TASK run on Li3NbO4 (lithium niobium oxide) [Pmn2_1] finished: average electron effective mass = 4.53 m₀
r²SCAN run on CdHg2S3 (cadmium mercury sulfide) [Cc] finished: average electron effective mass = 0.04 m₀
HSE06 run on CaHgBr2 (calcium mercury bromide) [R-3m] finished: average electron effective mass = 0.45 m₀
r²SCAN run on Ag3Ga2AlSe6 [I-4] finished: average electron effective mass = 0.12 m₀
SOGGA run on RbSrCl3 (rubidium strontium chloride) [Pnma] finished: average electron effective mass = 0.41 m₀
TM run on CsRb2Ag3P2 [R-3m] finished: average electron effective mass = 0.29 m₀
PBEsol run on PtGaS (platinum gallium sulfide) [P2_1] (remark: doubtful: the gap is so narrow that the bands may be inverted) finished: average electron effective mass = 0.48 m₀
PBEsol run on SrCaSnO4 (strontium calcium tin oxide) [Cmcm] finished: average electron effective mass = 0.36 m₀
rVV10 run on Al2Se3 (aluminum selenide) [Cmc2_1] finished: average electron effective mass = 0.17 m₀
LDA run on Cs2KMoBr6 [Fm-3m] finished: average electron effective mass = 1.67 m₀
r²SCAN run on Ca2Pb2TeS3 [I4/mmm] finished: average electron effective mass = 0.19 m₀
BEEF-vdW run on As2O3 [C2] finished: average electron effective mass = 1.42 m₀